- Sn interstitial in a-W2N, relaxed from the largest voids, mean over sites: RPBE on r2SCAN geometries (remark: the same calculation in r2SCAN missed its lab check; a learned potential made the glass; a lower path may be missing; the glass settled further at some sites; single hops understate the barrier to diffusion) barrier of the easiest single hop 2.79 eV, solution energy at the easiest hop's saddle (against bulk Sn) 3.78 eV
- V_O defect in amorphous Ga-Zn oxide, Ga/Zn = 1/5, 150-atom sample no. 2: HSE06 + transition-state theory with r2SCAN prefactors (remark: a learned potential made the glass; not checked against measurements) activation energy of the defect's diffusivity (charge +2, 100 to 400 °C) 1.73 eV, log10 of the diffusivity's Arrhenius prefactor in cm²/s (charge +2, 100 to 400 °C) -1.0
- bare W(110), reaction MoCp2H2 → MoH(C5H5)2* + H* (MoCp2H2 = bis(cyclopentadienyl)dihydridomolybdenum) at a full inhibitor layer of bis(dimethylamino)dimethylsilane (bound by SiMe2(NMe2)2 → SiC4H12N* + C2H6N*; 1.3 per nm²), 1.48 nm² cell, gas at 10 Pa: transition-state theory on r2SCAN+rVV10 (remark: not checked against measurements; assumes that the H is carried off; from a constrained structure, not a true saddle; the inhibitors move aside, over an unknown barrier; the top may be a constrained point on the way into the layer; with estimated vibrations) log10 of the net rate per site in s⁻¹, ignoring competing reactions (150 °C) -16.2, log10 of the net rate per site in s⁻¹, ignoring competing reactions (250 °C) -13.3, log10 of the net rate per site in s⁻¹, ignoring competing reactions (350 °C) -11.2
- bare Ru(0001) surface, ordered monolayer of the thiol C11H24OS (R-SH → RS* + ½ H2, R = 11-hydroxyundecyl), 3.97 molecules per nm², 1 per cell: BEEF-vdW on rev-vdW-DF2 geometries (remark: not checked against measurements) reaction energy per molecule (from the uncoated surface and the gas, negative if favourable) -2.49 eV, work function of the uncoated surface 5.23 eV
- monoclinic HfO2 in P21/c, indium substituting for hafnium, charge -1, no free-carrier scattering, 1e20 defects/cm³, averaged over directions: HSE06 (partly with r2SCAN force constants) + T-matrix and Boltzmann transport (remark: the same calculation in r2SCAN missed its lab check on dopants that give free carriers; the defect's scattering is probably a little low; the host's anharmonic force constants fit less well than usual) lattice thermal conductivity at 300 K (with only the defect's force-constant change) 12.3 W/(m K)
- Cu substituting for Ru at the coincidence interface of RuAl(110) with Si-terminated 3C-SiC(111), one solute atom per 1.64 nm², matched at 13:20 surface cells, rotated by 16.1°, SiC strained by 0.8% and -1.3%: RPBE (remark: the same calculation in r2SCAN missed its lab check; an idealized interface, with no sites tried inside the SiC) Rice-Wang change in the work of separation per solute atom (negative if embrittling) (solute on the RuAl fracture surface) -0.18 eV
- Ir in Fm-3m, free-standing (100) nanofilm (thickness 0.77 nm), 4 atomic layers, with 6.7 Cl atoms/nm² adsorbed in an ordered layer on the top face, 300 K, current along [011]: RPBE on rescaled r2SCAN geometries (remark: not checked against measurements) ballistic conductance per width (Fermi level shifted by -0.2 eV) 15.2 G₀/nm, ballistic conductance per width (Fermi level shifted by -0.1 eV) 14.1 G₀/nm, ballistic conductance per width (Fermi level shifted by +0.1 eV) 12.6 G₀/nm, ballistic conductance per width (Fermi level shifted by +0.2 eV) 10.5 G₀/nm
- wurtzite-type AlN with calcium substituted on 8.33% and silicon on 8.33% of the cation sites, (0001) film at -3% biaxial strain, one quasi-random Al40Ca4Si4N48 cell: DFT (r2SCAN) (remark: the same calculation in r2SCAN+rVV10 missed its lab check) optical permittivity perpendicular to c 4.28, optical permittivity along c 4.54
- the gas-phase dissociation Se(iPr)2⁺ → Se(iPr)⁺ + iPr: ωB97M-V//ωB97X-D3(BJ) (remark: not checked against measurements) dissociation energy at 0 K 3.19 eV
- an extra Sn atom in hydrogenated amorphous silicon nitride (SiN:H) with 20% H, charge 0, mean over cells: DFT (r2SCAN) (remark: not checked against measurements; the glass is a bond-switching model; a lower path may be missing; the guest binds to a flaw of the glass in some cells) barrier to migrate 10 Å from its lowest site 3.09 eV
- initially clean Al(100) after adsorption of 3.1 Cl atoms per nm², 1.27 nm² cell: r2SCAN+rVV10 (remark: a rebuilt layer, which a real surface needn't reach) mean Bader charge before the modification (surface Al bonded to 1 Cl of the added atoms) 0.00 e, mean length of the intact back bonds to Al before the modification (surface Al bonded to 1 Cl of the added atoms) 2.844 Å, mean length of the intact back bonds to Al after the modification (surface Al bonded to 1 Cl of the added atoms) 2.823 Å
- bare Cu(111), inhibitor layer of aniline (bound by aniline → C6H6N* + ½ H2), 1.48 nm² cell: optB88-vdW//r2SCAN+rVV10 (remark: r2SCAN+rVV10 missed its lab check on layers' densities and losses) reaction energy per added molecule (from 0 to 0.7 per nm²) -0.18 eV, reaction energy per added molecule (from 0.7 to 1.3 per nm²) -0.16 eV, reaction energy per added molecule (from 1.3 to 2 per nm²) -0.29 eV, reaction energy per added molecule (from 2 to 2.7 per nm²) -0.38 eV, reaction energy per added molecule (from 2.7 to 3.4 per nm²) -0.35 eV, reaction energy per added molecule (from 3.4 to 4 per nm²) -0.60 eV
- SiMe3(NMe2) adsorbed on Ge(100)-(2×1), with one H on each dimer atom, coverage 0.78 per nm², intact: r2SCAN+rVV10 net Bader charge on the adsorbate 0.01 e, vacuum level shift on adsorption -0.22 eV
- gas-phase reaction AlH2(EtCp) → AlH2 + EtCp: ωB97M(2)//PBE0-D3(BJ) (remark: not checked against measurements) reaction enthalpy at 298 K 341.7 kJ/mol
- MoP (molybdenum phosphide) in P-6m2, free-standing [10-10] nanowire (d = 0.44 nm), 6 atoms per repeat, as Mo3P3: PBEsol on rescaled r2SCAN geometries (remark: partly reconstructed from the ideal cut) largest atomic magnetic moment 0.38 μB, lowest atomic magnetic moment (negative if opposed to the largest) -0.02 μB, net sum of the atomic magnetic moments (per 6-atom cell) 0.71 μB
- the reaction NO* → N* + O* on Ni-terminated δ-Ni2Si(100) (axes b < a < c): harmonic transition-state theory on rev-vdW-DF2 (remark: this method missed its lab check on barriers) log10 of the forward rate constant in s⁻¹ (200 °C) 1.5, log10 of the forward rate constant in s⁻¹ (300 °C) 3.3, log10 of the forward rate constant in s⁻¹ (400 °C) 4.6, log10 of the backward rate constant in s⁻¹ (300 °C, per site at unit coverages) -7.9